Simulation summary

Within r²SCAN, the (0001) surface of HfTi2C2 in R-3m is found to have a surface formation energy of 1.79 J/m^2.
Within r²SCAN, Lu4Zr3O12 (1-20) in P-1 is found to have a surface formation energy of 1.15 J/m^2.
A (101) slab of Ag6SiO4(SO4) in I4_1/amd was studied in r²SCAN, where its surface formation energy equals 0.49 J/m^2.
Within r²SCAN, VZn2 (107) in I4/mmm is found to have a surface formation energy of 1.69 J/m^2.
Within r²SCAN, scheelite sodium perrhenate (101) is found to have a surface formation energy of 0.23 J/m^2.
Within r2SCAN+rVV10, kesterite-type Ag2ZnGeSe4 (001) (remark: may be polar) is found to have a surface formation energy of 0.61 J/m^2.
ThCoBC (112) in P4/nmm (no spin) was studied in r²SCAN, where its surface formation energy equals 1.76 J/m^2.
The (11-20) surface of Hf5Ge3B in P63/mcm was studied in r²SCAN, where its surface formation energy equals 1.95 J/m^2.
TiNbIr2 (111) in P4/mmm was studied in r²SCAN, where its surface formation energy equals 1.97 J/m^2.
Within r²SCAN, the (116) surface of ZrAl3-type Pd3Tl in I4/mmm is found to have a surface formation energy of 1.27 J/m^2.
Within r²SCAN, kesterite Ag2ZnSiSe4 (121) is found to have a surface formation energy of 0.40 J/m^2.
The (150) surface of Y6Mg5Sn in Cmmm was studied in r²SCAN, where its surface formation energy equals 1.12 J/m^2.
The (011) surface of SrAg2 in Imma was studied in r²SCAN, where its surface formation energy equals 0.60 J/m^2.
BaGeTeO6 (2-1-12) in P312 was studied in r2SCAN+rVV10, where its surface formation energy equals 1.03 J/m^2.
Within r²SCAN, Zr5Sn3N (11-20) in P6_3/mcm is found to have a surface formation energy of 1.54 J/m^2.
The (101) surface of SrCa3Sn4O12 in Pm was studied in r²SCAN, where its surface formation energy equals 1.39 J/m^2.